DFT results

Within LAK, Sn3SiO8 (R-3) (remark: doubtful: it includes the strain energy of another functional's geometry) is found to have a heat of formation of -2.03 eV atom⁻¹.